Calculated properties

Within HSE06 hybrid DFT, HfPo (space group P6_3/mmc, hexagonal) is found to have a lowest zone-center optical phonon frequency (negative if imaginary) of 74.33 cm-1.

InAl2NP2 (space group P3m1, trigonal) was studied in PET-OMat-S (machine-learned potential), where its lowest zone-center optical phonon frequency (negative if imaginary) equals 39.50 cm-1.

Na2LiRhH6 (space group P-3m1, trigonal) was studied in DFT-LDA, where its lowest zone-center optical phonon frequency (negative if imaginary) equals 139.2 cm-1.

Within rVV10, Ti2PtSe6 (space group C2/m, monoclinic) is found to have a lowest zone-center optical phonon frequency (negative if imaginary) of -115.5 cm-1.

Within DFT (PBEsol), Ba3CdO4 (space group Cmmm, orthorhombic) is found to have a lowest zone-center optical phonon frequency (negative if imaginary) of -119.8 cm-1, a ⟨ε_∞⟩ of 4.818 and a zero-frequency electronic refractive index (directional average) of 2.195.

Within PET-OMAD-S (machine-learned potential), Sc4AsTe3 (space group Cmmm, orthorhombic) is found to have a lowest zone-center optical phonon frequency (negative if imaginary) of 57.51 cm-1.

Ru2RhCo4Ni (space group P4/mmm, tetragonal) was studied in DFT (PBEsol), where its lowest zone-center optical phonon frequency (negative if imaginary) equals 138.1 cm-1.

Tl4CdHgTe4 (space group P2/m, monoclinic) was studied in r2SCAN meta-GGA (remark: doubtful: it relaxed to a cell whose proportions differ from the given one's by over 8%), where its lowest zone-center optical phonon frequency (negative if imaginary) equals -25.60 cm-1, its threshold energy for strong absorption (10 per micrometer) equals 1.844 eV, its reflectance at 589 nm equals 40.88 %, its index of refraction at 589 nm equals 4.296, its absorption index k at 589 nm equals 1.010 and its index of refraction at 193 nm equals 0.997.

Within PBEsol+D3, CaZnAs (space group C2/m) is found to have a lowest zone-center optical phonon frequency (negative if imaginary) of 108.7 cm-1.

Within DFT (PBEsol), ScCu2Zn (space group P4/mmm, tetragonal) is found to have a lowest zone-center optical phonon frequency (negative if imaginary) of 139.1 cm-1.

Within HSE12s, TaPd6Sb (space group P4/mmm, tetragonal) is found to have a lowest zone-center optical phonon frequency (negative if imaginary) of 76.55 cm-1.

In2Ga2Bi2AsSb (space group C2, monoclinic) was studied in PET-OMat-S (machine-learned potential), where its lowest zone-center optical phonon frequency (negative if imaginary) equals 31.76 cm-1.